Computed values

Calculations on the Ga vacancy-H complex in the near-interface region of Al2O3 on (0001) GaN (in the GaN, 0.8 Å away from interface 1 with Al2O3, gallium face (0001)) with hybrid DFT (HSE06) (remark: one site in one model) yield a net spin magnetic moment in charge state +3 of 1 μ_B, a minimum bond length at the H atom (H–N bond), charge state +3 of 1.016 angstrom, an IAO partial charge on H (charge state +3) of 0.31 e and a max. Hirshfeld spin per atom (N, q = +3) of 0.46 μ_B.

Calculations on a surface Al atom (bonded to 3 N, and to Cl of the adsorbate; 1.7 Å below the adsorbate-free surface's top heavy atom; one of 2 alike) beside intact adsorbed ZrCl4 on (0001)-oriented AlN with three-quarters of a monolayer of fluorine atoms, referenced to the topmost aluminum layer (adsorbate coverage of 1.00 per nm²) with r2SCAN+rVV10 (remark: the slab has an unscreened polarization field; a bond of the surface opens) yield a d_min(Al–N) of 1.87 angstrom, a maximum Al–N bond length of 1.90 angstrom and an Al–Cl bond length to the adsorbate of 2.29 angstrom.

Calculations on the ligand redistribution Rh(CH2CHCH2)(CO)2(g) + GeH4(g) → RhH(CO)2(g) + GeH3CH2CHCH2(g) with PW6B95-D3(BJ)//ωB97X-D3(BJ) (remark: not checked against measurements) yield a ΔH of reaction at 298 K of 127.2 kJ mol⁻¹.

Calculations on the reaction cyclo[CCHCHCHCH]* → cyclo[CCCHCHCH]* + H* on Mo/N-terminated β-Mo2N(001) with optB88-vdW//rev-vdW-DF2 (remark: the same calculation in rev-vdW-DF2 missed its lab check) yield an E_TS − E_IS, with the adsorbed reactant as initial state of 0.58 eV.

Calculations on the reaction F(g) → F(surface) on ZrN(100) slab, initially bare, with F surface coverage of 14.3 atoms per square nanometre (0.84 nm² supercell) with r2SCAN+rVV10 (remark: not checked against measurements; a rebuilt layer, which a real surface needn't reach; the slab may be too thin) yield an average reaction energy from zero to this coverage of -5.63 eV.

Calculations on the Hf–Mg complex (Hf_Al–Mg_Al) in α-Al2O3 (space group R-3c) (charge +1, spin 1/2, about C1 symmetry, nucleus: Al with 6 O at 1.85 to 1.96 Å, 1.94 Å from the atom with the most spin) with PBEsol on HSE06 geometries (remark: the isotropic part lacks core polarization) yield a ²⁷Al Fermi contact coupling A_iso of -10.7 MHz and a b(²⁷Al) = (A_∥ − A_iso)/2 of 0.56 MHz.

Calculations on a Ga atom (bonded to 4 O; 2.92 Å from the defect) at interstitial H (charge -1; as H on metal; nearest metals Zn at 1.7 Å, In at 1.9 Å, Zn at 2.5 Å, Ga at 2.9 Å and In at 3.2 Å) in amorphous In-Ga-Zn oxide (In:Ga:Zn = 5:1:3) with HSE06 on r2SCAN geometries (remark: such values missed their lab check; a learned potential made the glass; usually not the lowest form at this charge) yield a C_Q (e²qQ/h) of ⁷¹Ga of 9.9 MHz.

Calculations on the reaction C2H2(g) → C2H2* (addition to dangling bonds; one C atom bonds to each site) at two neighbouring rebonded atoms at a step's foot (bare Si and bare Si) on clean Si(001)-2×1 with rebonded SB steps (4.73 nm² cell) with r2SCAN+rVV10 (remark: the saddle may be that of another motion; the steps were kept buckled, though a level form with spins is lower in some methods) yield a TS bond distance C-Si, shorter of the two bonds formed in the reaction of 2.04 angstrom, a TS bond distance C-Si, longer of the two bonds formed in the reaction of 3.66 angstrom and a lower limit of the transition-state imaginary frequency of 38 cm-1.

Calculations on a Ga atom (bonded to 4 O; 3.52 Å from the defect) at an O vacancy holding one H (charge +1; as H on metal; the missing O was bonded to 1 Ga and 2 Zn; nearest metals Ga at 1.9 Å, Zn at 1.9 Å, Zn at 2.5 Å, Ga at 3.3 Å and Zn at 3.4 Å) in amorphous oxide with a metal composition of In:Ga:Zn = 1:1:2 with DFT (r2SCAN) (remark: such values missed their lab check; a learned potential made the glass) yield a C_Q (e²qQ/h) of ⁷¹Ga of -20.7 MHz and a quadrupolar asymmetry of 0.46.

With HSE06+rVV10 on r2SCAN+rVV10 geometries, we obtain for one Sc adatom on defective free-standing monolayer 1T-PtSe2 (one Pt vacancy) (remark: not checked against measurements; may not be converged; the atom pulls one of the sheet's from its place; from below, a trap on the path costs more to leave; leaving the opening costs more) an activation energy for passing through the sheet from above, starting from the landing site of 4.44 eV and an energy barrier for penetration through the sheet from below, measured from the landing site of 0.25 eV.

With r2SCAN+rVV10 on r2SCAN geometries, we obtain for decohesion at a (10-10) layer of interstitial lithium atoms in GaN (space group P63mc) (wurtzite, 1.51 Li atoms/nm² (1 per 4 primitive surface cells), charge-neutral supercell, cleaved across an interlayer spacing of 1.84 Å, both faces terminated by Ga and N) (remark: not checked against measurements) a segregation energy per Li atom from the bulk to the relaxed fracture surface (negative for an embrittler) of -2.89 eV, a relative change in relaxed cleavage energy compared with the pristine crystal of -16.9 % and a relaxed cleavage energy (sum over both faces) of 3.43 J m-2.

With TASK on r2SCAN+rVV10 geometries, we obtain for a short-circuited Mo(110)/wurtzite Al0.67Sc0.33N(0001)/Mo(110) capacitor (8 cation planes thick, ordered alloy with zigzag chains of the rarer cation, bcc Mo strained to fit the film, abrupt single-domain model, with Al in place of the metal of the electrode's first plane at its top interface) (remark: not checked against measurements; an electrode reconstructed; such voltages were far off in lab checks, mostly with the wrong sign) a built-in bias from the top-minus-bottom electron barrier difference at zero electric displacement of -0.19 V.